Calculated properties

* slab of Ge(111) whose top-layer atoms are each capped with one H, etch step (*Ge)GeH2Cl + HF(g) + H2O(g) → *GeH + GeH2ClF(g) + H2O(g) (HF breaking the last Ge-Ge back bond, with H2O as the proton's relay), supercell cross-section 1.25 nm²: r2SCAN+rVV10 change in the cell's outward dipole (after the step, with any gaseous product gone, from the surface before the step) 0.17 e Å
* amorphous In-Ga-Zn oxide (In:Ga:Zn = 1:1:2), In atom (neighbours O at 2.02, 2.11, 2.20, 2.26 and 2.28 Å; nearest metal Zn at 2.96 Å; 2.24 Å from the defect) at an O vacancy with one H 2.1 Å away (charge 0; as H on metal; the missing O was bonded to 1 In, 1 Ga and 2 Zn; the metals nearest to the vacant site are Zn at 1.6 Å, Zn at 1.9 Å, In at 2.2 Å, Ga at 3.0 Å and Ga at 3.5 Å): LAK on r2SCAN geometries (remark: not checked against measurements; a learned potential made the glass; it may ionize in a larger cell; the isotropic part lacks core polarization; this form is never the stable one in HSE06) isotropic ¹¹⁵In hyperfine coupling 120 MHz, principal ¹¹⁵In hyperfine value (smallest in size) 102 MHz, principal ¹¹⁵In hyperfine value (middle in size) 106 MHz, principal ¹¹⁵In hyperfine value (largest in size) 153 MHz
* reaction Mo(CH2CHCH2)Cp(CO)2* + O* → Mo(CH2CHCH2)Cp(CO)* + CO2* on Mo(110) precovered with 9.1 O per nm², cell cross-section 1.75 nm^2: rev-vdW-DF2 (remark: this method missed its lab check on clean surfaces' barriers; the barrier may be too high, as the path starts above the reactants' lowest state; a lower path, on which other bonds change too, may exist; no saddle, and the path may rise further) energy of the proposed path's top above the separately adsorbed reactants 1.81 eV
* amorphous indium zinc oxide with an atomic In:Zn ratio of 2:1, In atom (with a share of the trapped electrons; neighbours O at 2.08, 2.26, 2.26, 2.35 and 2.49 Å; nearest metal In at 3.02 Å; 2.81 Å from the defect) at interstitial H (charge -1; as a hydroxyl; nearest metals In at 2.6 Å, In at 2.8 Å, In at 2.8 Å, In at 2.8 Å and In at 3.2 Å): r2SCAN (remark: a learned potential made the glass; it may ionize in a larger cell; metals trap two of the electrons, and in HSE06 such forms are almost never as stable as charge +1; includes a lasting rearrangement of the glass) gain of s electrons in the atom's sphere (relative to the same atom without the defect) 0.04
* surface decomposition of SiHI2* to SiI2* + H* on the Si termination of Mo5Si3(110): harmonic transition-state theory on RPBE//rev-vdW-DF2 log10 of the forward rate constant in s⁻¹ (200 °C) 6.3, log10 of the forward rate constant in s⁻¹ (300 °C) 7.6, log10 of the forward rate constant in s⁻¹ (400 °C) 8.4, log10 of the backward rate constant in s⁻¹ (300 °C, per site at unit coverages) 5.9
* isolated Ta adatom on Zn(0001): RPBE (remark: the same calculation in r2SCAN+rVV10 missed its lab check on barriers) hopping diffusion barrier in the easiest direction 1.067 eV
* pristine Al(111) slab, band of the C-H stretch of CH3 bonded to N (the lower in wavenumber of 2 such; one mode per cell) at the reacting site after the step SiMe3(NMe2) → SiMe3* + NMe2*, supercell cross-section 1.1 nm²: r2SCAN+rVV10 (remark: such values missed their lab check in r2SCAN+rVV10; the product may have lower forms) harmonic wavenumber 2907 cm-1, anharmonic wavenumber (Morse estimate) 2772 cm-1, harmonic wavenumber with D in place of H 2093 cm-1
* GaN, Mn_Ga center, charge +1, spin 3/2, about Cs symmetry, nucleus: Ga with 4 N at 1.93 to 2.00 Å, 3.2 Å from the atom with the most spin, mean of 2 alike: PBEsol on HSE06 geometries quadrupole coupling eQVzz/h of ⁶⁹Ga 15.6 MHz, net spin on the atom (in its Voronoi cell) 0.012 electrons
* bare Cu(100), ordered monolayer of the thiol C7H8S (R-SH → RS* + ½ H2, R = benzyl), 3.94 molecules per nm², 2 per cell: r2SCAN+rVV10 on rev-vdW-DF2 geometries (remark: not checked against measurements) work function of the uncoated surface 4.66 eV
* rutile GeO2 in P4_2/mnm, Os_Ge center, lowest-energy configuration for each charge state: DD-r2SCAN (remark: the spin is unsure; the supercell may bias an open shell's anisotropy; not checked against measurements) slope of the formation energy with tensile biaxial strain in the (001) plane (charge +1, Fermi level at the valence band top) -82 meV/%, slope of the formation energy with tensile strain under uniaxial stress along [100] (charge +1, Fermi level at the valence band top) -22 meV/%
* monoclinic ZrO2 in P21/c, Tc on Zr's site, charge +1, spin 1, about C1 symmetry, nucleus: O with 1 Tc at 1.92 Å and 2 Zr at 2.16 to 2.23 Å, 1.92 Å from the atom with the most spin: HSE06 isotropic ¹⁷O hyperfine coupling a -4.84 MHz, axial ¹⁷O hyperfine coupling b (A∥ = a + 2b) -5.38 MHz, quadrupole coupling eQVzz/h of ¹⁷O -4.23 MHz, field-gradient asymmetry η 0.51, net spin on the atom (in its Voronoi cell) 0.081 electrons, net s spin on the atom (in its PAW sphere) 0.001 electrons
* HfO2 in Pca2_1, Zr_Hf–Ti_Hf center, charge +1, spin 1/2, about C1 symmetry, nucleus: Zr with 7 O at 2.01 to 2.51 Å, part of the defect, 4.68 Å from the atom with the most spin: HSE06 (remark: hardly checked against measurements for such a metal; a lower, rearranged state exists; the isotropic part is numerically unsure by about 3 MHz; the electron may be partly the host's own; the isotropic part lacks core polarization) principal ⁹¹Zr hyperfine value (smallest in size) 1.23 MHz, principal ⁹¹Zr hyperfine value (middle in size) 1.29 MHz, principal ⁹¹Zr hyperfine value (largest in size) -2.92 MHz
* 6-coordinate surface site on α-AlF3(01-12), reaction Al* + 3 F* + HI(g) → Al vacancy + AlF2I(g) + HF(g) at a top Al atom (originally bonded to 6 F), 1.92 nm^2 surface supercell: ωB97M-V//r2SCAN+rVV10 (remark: r2SCAN+rVV10 missed its lab check on which materials etch) overall reaction energy per atom removed 5.84 eV
* MgZnO2 (Pmc2₁) with 6.25% Ce substitution for Zn (1.3×10²¹ cm⁻³), neutral dopants arranged periodically in an ordered alloy, fixed undoped r2SCAN cell, without spin-orbit interaction: LAK on r2SCAN geometries (remark: the same calculation in HSE06 missed its lab check) calculated change in the band gap on doping (between the host-like band edges) 0.085 eV
* 4H-SiC, V_Si–C_Si center, 4H polytype, charge -2, Cs symmetry, local vibrational mode: the 2nd highest of 4 found about its light atoms, mostly of atoms other than the defect's C, in a phonon gap: r2SCAN (remark: its lab check passed, but had no case like this; the ground state's spin is unsure; further local modes may be missing) isotope shift of the harmonic wavenumber (¹³C in place of ¹²C at the defect's C) -0.9 cm-1
* gaseous YCp2(SiH3), name: bis(cyclopentadienyl)(silyl)yttrium: ωB97M-V//ωB97X-D3(BJ) Y 4d share of the extra electron's orbital in the relaxed anion 46 %, Y 5s share of the extra electron's orbital in the relaxed anion 24 %, C 2p share of the extra electron's orbital in the relaxed anion 11 %, share of the extra electron's orbital in the relaxed anion that lies outside the free atoms' occupied shells 17 %, root-mean-square radius of the extra electron's orbital in the relaxed anion 2.5 Å
* a-In–Ga–Zn–O with cation ratio In:Ga:Zn = 1:4:1, In atom (bonded to 6 O; 3.95 Å from the defect) at an O vacancy (charge +2; the missing O was bonded to 1 In and 2 Ga; nearest metals Ga at 2.1 Å, In at 2.1 Å, Ga at 2.6 Å, Ga at 3.0 Å and In at 3.5 Å): LAK on r2SCAN geometries (remark: such values missed their lab check, which had only other elements; a learned potential made the glass) quadrupole coupling C_Q of ¹¹⁵In -129 MHz
* reactant complex of the gas-phase insertion WH2Cp2 + SiHCl → WH(SiH2Cl)Cp2, 2S+1 = 1: r2SCAN-D4//ωB97X-D3(BJ) (remark: not checked against measurements) enthalpy at 298 K relative to the separated reactants -92.8 kJ/mol
* single Zn atom on free-standing monolayer 1H-MoTe2 with a single Mo vacancy, initial adsorption site, periodic layer of 62 atoms per supercell: r2SCAN+rVV10 highest filled level relative to the vacuum (on the atom's side) -4.71 eV, lowest empty level relative to the vacuum (on the atom's side) -4.24 eV
* C in Fd-3m, Zr_C at the (111) intrinsic stacking fault, charge state 0: r2SCAN (VASP) (remark: not checked against measurements; a lower structure may be missing) segregation energy (on the site nearest the fault plane, negative if bound) -0.953 eV, change in the fault energy per 1% of sites (estimated for a dilute random solution) -22.7 mJ/m²
* Si at the coincidence interface of Mo(110) with two sheets of graphene, 1.12 nm² per solute atom, 16:22 coincidence of surface unit cells, 6.2° in-plane rotation, strain in graphene of -0.1% and -2.6%: r2SCAN+rVV10 (remark: the same calculation in r2SCAN missed its lab check; an idealized interface, with no sites tried inside the graphene) Rice-Wang change in the work of separation per solute atom (negative if embrittling) (solute on the Mo fracture surface) -0.19 eV, change in the work of separation per area (solute on the Mo fracture surface) -0.03 J/m²
* reconstructed SiO2 (α-cristobalite) (101) with NH2, after replacing 2.5 NH2 per nm² by F, 1.63 nm^2 surface supercell: HSE06//r2SCAN+rVV10 (remark: the surface is metastable, as it has a lower form) highest occupied level of the slab's upper half (relative to vacuum) -7.39 eV, lowest unoccupied level of the slab's upper half (relative to vacuum) -1.05 eV
* unsaturated bond on a Si atom bonded to three O atoms, close to the interface of SiO2 on Si0.75Ge0.25(001) strained to match Si, 3.6 Å into the amorphous SiO2 from interface 2, total charge 0, reaction: Si• + NH3 → Si-NH2 + H: HSE06 + transition-state theory with a kT/h prefactor (remark: one path at one site in one model; the bonds that change differ from those named; more than one step, with one saddle converged; the products have a lower arrangement; not checked against measurements) log10 of the zero-point-corrected reverse rate per second (at 125 °C) 9.9, log10 of the zero-point-corrected reverse rate per second (at 400 °C) 11.4
* gaseous Ge(NH2)4, name: tetraaminogermane: G0W0@ωB97X-D3(BJ)//ωB97X-D3(BJ) binding energy of occupied level 1 (counted from the highest, with levels of like energy grouped) 9.4 eV, binding energy of occupied level 2 (counted from the highest, with levels of like energy grouped) 10.3 eV, binding energy of occupied level 3 (counted from the highest, with levels of like energy grouped) 11.1 eV, binding energy of occupied level 4 (counted from the highest, with levels of like energy grouped) 12.6 eV, binding energy of occupied level 5 (counted from the highest, with levels of like energy grouped) 13.7 eV, binding energy of occupied level 6 (counted from the highest, with levels of like energy grouped) 15.9 eV
* Si, Sn_Si–Se_Si center, charge +1, spin 1/2, about C3v symmetry, nucleus: Si with 4 Si at 2.35 to 2.36 Å, 3.7 Å from the atom with the most spin, mean of 6 alike: DD-PBE0 on HSE06 geometries (remark: probably depends on the cell's size) net spin on the atom (in its Voronoi cell) 0.012 electrons
* SiH2Cl2 adsorbed on Ni-terminated δ-Ni2Si(100) (axes b < a < c) precovered with 5.7 CO per nm², cell cross-section 1.05 nm^2: rev-vdW-DF2 (remark: the layer rearranges into a higher form than its reference, and a lower one may exist; an adsorbed state may be short-lived) shortest bond from adsorbate Si to surface Ni 2.24 Å, shortest bond from adsorbate H to surface Ni 1.56 Å, Cl-Si bond length within the adsorbate 2.06 Å, longest Si-H bond length within the adsorbate 1.77 Å
* intermediate of the gas-phase ligand exchange Co(EtCp)2 + AlH3 → CoH(EtCp) + AlH2(EtCp), doublet, both the original and the newly formed bonds present: ωB97X-D3(BJ) Al-C distance (bond that the reaction forms) 2.11 Å, Al-C Mayer bond order (bond that the reaction forms) 0.81
* polar orthorhombic (Pca2_1) Hf0.5Zr0.5O2, Mg on 3.12% of cation sites, compensating O vacancies on 1.56% of O sites, uncompensated O vacancies on 1.56% of O sites, mechanically free, single Zr16Hf15MgO62 SQS, monodomain, long axis as 1, polarization as 3, sign of P taken from the fluorite reference: PBEsol (remark: not checked against measurements) elastic constant C44 74 GPa, elastic constant C55 76 GPa, elastic constant C66 115 GPa
* a-In–Ga–Zn–O with cation ratio In:Ga:Zn = 2:3:1, O atom (bonded to 1 In and 2 Ga; 2.77 Å from the defect) at an O vacancy with one H 2.9 Å away (charge -1; as H on metal; the missing O was bonded to 1 In and 2 Ga; the metals nearest to the vacant site are Ga at 1.4 Å, Ga at 1.6 Å, In at 2.2 Å, Ga at 2.8 Å and Ga at 3.5 Å): LAK on r2SCAN geometries (remark: such values missed their lab check; a learned potential made the glass; metals trap two of the electrons, and in HSE06 such forms are almost never as stable as charge +1) quadrupole coupling C_Q of ¹⁷O 4.53 MHz
* aqueous oxidation of the Si-Sb bond of Si(OH)3-SbH2 (a cluster model of antimony-doped silicon) by H2O2, explicit solvation by 3 extra waters, 1 molar etchant, oxidation in more than one elementary step: ωB97M-V/SMD//B3LYP-D4 (remark: this method missed its lab check) Gibbs energy of the reactant complex relative to the separated reactants (25 °C) 16.6 kJ/mol, Gibbs energy of the intermediate relative to the separated reactants (adduct, 25 °C) 74.6 kJ/mol, Gibbs energy of the second transition state relative to the separated reactants (Sb-O forms, Si-Sb breaks, O-O breaks and H transfer, 25 °C) 102.0 kJ/mol, Gibbs energy of the product complex relative to the separated reactants (25 °C) -422.7 kJ/mol
* an SnS-type monolayer of SiGeTe2 (Si and Te above, Ge and Te below), in a form with no polar shift, on the polar form's lattice: PBEsol (remark: not checked against measurements; the gap closes, so it's sensitive to the k-mesh) energy relative to the polar form 29.91 meV per 4-atom cell
* substitutional silicon on an tantalum site in a-Ta50C25N25, arithmetic mean over sites: RPBE on r2SCAN geometries (remark: not checked against measurements; a learned potential made the glass; only 2 sites gave a value; sites were chosen for an easy hop of the host's atom) binding energy to a neighbouring Ta vacancy (positive if they attract) 0.23 eV, activation energy of the vacancy hop relative to Ta's own (barrier difference less binding) -1.15 eV